Simulation summary

Q: What does r2SCAN+D3(BJ) give for rhombohedral BiSb3Se3Te3 (space group R3m, #160) (under biaxial strain of -2.25% in the (001) plane, other dimensions fixed) (remark: doubtful: the gap is so narrow that the bands may be crossed or inverted)?
A: The computed energy gap is 0.14 eV.

Q: What does GLLB-SC give for rhombohedral Ge3Si3N8 (space group R-3m, #166) (under biaxial strain of +1.5% in the (0001) plane, other dimensions fixed)?
A: The computed energy gap is 3.22 eV.

Q: What does r²SCAN give for orthorhombic GaAlPSb (space group Pmm2, #25) (lattice parameters set to GaAlAsSb values)?
A: The computed energy gap is 0.40 eV.

Task: estimate the PBE0@PBE result for rhombohedral diboron trioxide (space group R-3c, #167).
Answer: computed energy gap 7.44 eV
Experiment gives B2O3 (amorphous) an optical gap of 7.2 eV (UV absorption edge).

Q: What does r²SCAN give for ZrGeSi2O8 (space group P2/m) (+1% biaxial strain in the (100) plane)?
A: The computed energy gap is 2.02 eV.

Q: What does r²SCAN give for V2GeO4F2 (space group Pnma) (remark: doubtful: the run may have ended in a false, metastable or unconverged electronic or spin state)?
A: The computed energy gap is 0.00 eV.

Q: What does PBE+D3(BJ) give for tetragonal CdHgBr2I2 (space group P-4m2, #115) (+3% equibiaxial strain in (001))?
A: The computed energy gap is 1.18 eV.

Q: What does LAK give for tetragonal SrPd2AsGe (space group I4mm, #107)?
A: The computed energy gap is 0.00 eV.